DFT results

TS3 (Si–N hydrolysis assisted by H3PO4, Si nitride model cluster SiF3-NHSiH3, aqueous phase), 3 further explicit waters, etchant at 1 mol/L, associative path; at this point: Si-O forms; ωB97M-V/SMD//B3LYP-D4; bond order (Wiberg) of the Si–N linkage to the departing fragment 0.48; intrinsic atomic orbital (IAO) charge on the Si center 1.99 e; leaving N atom charge (IAO) -0.94 e; Wiberg bond order of the Si–O bond being formed 0.07
Ti(C5Me5)(OMe)3 adsorbed on bare C54-TiSi2(001), coverage 0.64 per nm², intact; rev-vdW-DF2 (remark: partly dissociated, with a bond stretched by over 18%; the thin slab distorts; the surface is metastable, as it has a lower form); shortest O-Ti bond length between adsorbate and surface 1.95 Å
Os (space group P63/mmc, no. 194), free-standing (11-20) nanofilm (thickness 0.41 nm), 3 atomic layers; r²SCAN (remark: magnetic here, unlike the bulk, perhaps spuriously; functionals differ widely on its moments; another spin state competes); N(EF) 0.786 states/(eV atom)
gas-phase dissociation SiH3Et → SiH2Et + H; r²SCAN-D4//ωB97X-D3(BJ) (remark: not checked against measurements); D_0 3.74 eV